Simulation summary

According to r2SCAN with spin-orbit coupling, rocksalt CaTe (space group Fm-3m) has a r2SCAN VBM valley splitting of 0.000 meV.
At the r2SCAN with spin-orbit coupling level, antifluorite PdK2Cl6 shows a r2SCAN VBM valley splitting of 0.000 meV.
According to r2SCAN with spin-orbit coupling, triclinic Sn2GaTlSe6 (space group P1) has a r2SCAN VBM valley splitting of 0.000 meV.
According to r2SCAN with spin-orbit coupling, half-Heusler ScPdBi (space group F-43m) has a r2SCAN VBM valley splitting of 0.000 meV.
At the r2SCAN with spin-orbit coupling level, wurtzite CuI (space group P6_3mc) shows a r2SCAN VBM valley splitting of 0.000 meV.
According to r2SCAN with spin-orbit coupling, rhombohedral CsTlN2O6 (space group R3m) has a r2SCAN VBM valley splitting of 0.000 meV.
At the r2SCAN with spin-orbit coupling level, rhombohedral SnRb3SbH2 (space group R3m) shows a r2SCAN VBM valley splitting of 0.000 meV.
At the r2SCAN with spin-orbit coupling level, tetragonal CuAgI2 (space group P-4m2) shows a r2SCAN VBM valley splitting of 0.000 meV.
According to r2SCAN with spin-orbit coupling, rhombohedral HfCdBi2O6 (space group R3) has a r2SCAN VBM valley splitting of 15 meV.
According to r2SCAN with spin-orbit coupling, Mg3BiSb (space group P3m1) has a r2SCAN VBM valley splitting of 0.000 meV.
According to r2SCAN with spin-orbit coupling, antiperovskite Mg3AsN (space group Pm-3m) has a r2SCAN VBM valley splitting of 0.000 meV.
According to r2SCAN with spin-orbit coupling, monoclinic WBiLaO6 (space group Pc) has a r2SCAN VBM valley splitting of 0.000 meV.
At the r2SCAN with spin-orbit coupling level, trigonal In2Hg3Se6 (space group P31m) shows a r2SCAN VBM valley splitting of 0.000 meV.
According to r2SCAN with spin-orbit coupling, orthorhombic TlGeI2Cl (space group Cmc2_1) has a r2SCAN VBM valley splitting of 38 meV.
According to r2SCAN with spin-orbit coupling, HgSbF3 (space group R3m) has a r2SCAN VBM valley splitting of 0.000 meV.
According to r2SCAN with spin-orbit coupling, Te3S (space group P3121) has a r2SCAN VBM valley splitting of 190 meV.